Simulation summary

[MS0] MgLaZn (space group P31m, no. 157): electronic DOS in a window of about ±0.4 eV centered on the Fermi energy = 0.827 states/eV per atom
[hybrid DFT (HSE06)] Sc4Pt2Zn (space group R-3m, no. 166), Mg_{Sc} defect (11-fold site), 1/16 substitution: electronic DOS in a window of about ±0.4 eV centered on the Fermi energy = 0.530 states/eV per atom
[DFT (r2SCAN)] Mo6PtNi (space group P4/mmm, no. 123), vanadium-for-molybdenum substitution (next to 8 Mo and 4 Ni), 1/24 substitution: electronic DOS in a window of about ±0.4 eV centered on the Fermi energy = 0.893 states/eV per atom
[hybrid DFT (HSE06)] ordered Sn0.6Ge0.4 (space group Cm, no. 8), Si_{Ge} defect (next to 4 Ge and 4 Sn), 25% Si-doped: electronic DOS in a window of about ±0.4 eV centered on the Fermi energy = 0.374 states/eV per atom
[v2-sregTM] Zr2VTe6 (space group C2/m, no. 12): electronic DOS in a window of about ±0.4 eV centered on the Fermi energy = 0.468 states/eV per atom, electron spin polarization in an energy window around EF = 47.34 %, highest spin moment of any atom = 1.615 μB
[hybrid DFT (HSE06)] MgAu2Sn (space group P4/mmm), In substituting for Au, 1 in 16: electronic DOS in a window of about ±0.4 eV centered on the Fermi energy = 0.283 states/eV per atom
[HSE03] Sr2TaNb4O9 (space group P4/mmm, no. 123), C_{O} defect (next to 2 Ta), 1/18 substitution: electronic DOS in a window of about ±0.4 eV centered on the Fermi energy = 0.132 states/eV per atom
[r²SCAN+D3(BJ)] NbMoS2Se2 (space group Pmm2), neutral O interstitial, 24-atom cell: electronic DOS in a window of about ±0.4 eV centered on the Fermi energy = 0.412 states/eV per atom
[r²SCAN+SOC] Ni9InSb2 (space group P4/mmm): electronic DOS in a window of about ±0.4 eV centered on the Fermi energy = 0.649 states/eV per atom
[hybrid DFT (HSE06)] TaCo6Al (space group P-6m2, no. 187), neutral Ta_{Co} defect (site 1 of 2), simulation box of 24 atoms: electronic DOS in a window of about ±0.4 eV centered on the Fermi energy = 0.274 states/eV per atom, electron spin polarization in an energy window around EF = 4.84 %, M_tot per cell = 22.42 μB, highest spin moment of any atom = 1.783 μB
[hybrid DFT (HSE06)] Ni5Al2Ge (space group C2/m, no. 12): electronic DOS in a window of about ±0.4 eV centered on the Fermi energy = 0.336 states/eV per atom
[DFT (PBEsol)] RuPd2Pt6 (space group Immm) (remark: doubtful): electronic DOS in a window of about ±0.4 eV centered on the Fermi energy = 1.517 states/eV per atom, highest spin moment of any atom = 0.735 μB, ΔH_mix relative to RuPt8 (I4/mmm) and RuPd8 (I4/mmm) = -13.49 meV atom⁻¹